Compound  Case  Method  Remark  Result
gaseous ScCl3(thf)  name: trichloro(tetrahydrofuran)scandium  G0W0@ωB97X-D3(BJ)//ωB97X-D3(BJ)  not checked against measurements  IE of occupied level 19, numbered from the top with degenerate levels merged 25.3 eV; IE of occupied level 20, numbered from the top with degenerate levels merged 26.4 eV; IE of occupied level 21, numbered from the top with degenerate levels merged 33.6 eV; IE of occupied level 22, numbered from the top with degenerate levels merged 39.6 eV
gaseous Cr(acac)3  name: tris(acetylacetonato)chromium  G0W0@ωB97X-D3(BJ)//ωB97X-D3(BJ)  not checked against measurements  IE of occupied level 19, numbered from the top with degenerate levels merged 14.0 eV; IE of occupied level 20, numbered from the top with degenerate levels merged 14.1 eV; IE of occupied level 21, numbered from the top with degenerate levels merged 14.3 eV; IE of occupied level 22, numbered from the top with degenerate levels merged 14.8 eV; IE of occupied level 23, numbered from the top with degenerate levels merged 14.9 eV; IE of occupied level 24, numbered from the top with degenerate levels merged 15.0 eV
gaseous FeCpEt(CO)2  name: dicarbonyl(cyclopentadienyl)(ethyl)iron  G0W0@ωB97X-D3(BJ)//ωB97X-D3(BJ)  not checked against measurements  IE of occupied level 19, numbered from the top with degenerate levels merged 18.5 eV; IE of occupied level 20, numbered from the top with degenerate levels merged 18.7 eV; IE of occupied level 21, numbered from the top with degenerate levels merged 19.5 eV; IE of occupied level 22, numbered from the top with degenerate levels merged 23.1 eV; IE of occupied level 23, numbered from the top with degenerate levels merged 27.6 eV; IE of occupied level 24, numbered from the top with degenerate levels merged 34.3 eV
gaseous Ru(acac)(cod)  name: (acetylacetonato)(1,5-cyclooctadiene)ruthenium  G0W0@ωB97X-D3(BJ)//ωB97X-D3(BJ)  not checked against measurements  IE of occupied level 19, numbered from the top with degenerate levels merged 12.5 eV; IE of occupied level 20, numbered from the top with degenerate levels merged 12.9 eV; IE of occupied level 21, numbered from the top with degenerate levels merged 13.4 eV; IE of occupied level 22, numbered from the top with degenerate levels merged 13.5 eV; IE of occupied level 23, numbered from the top with degenerate levels merged 13.9 eV; IE of occupied level 24, numbered from the top with degenerate levels merged 14.2 eV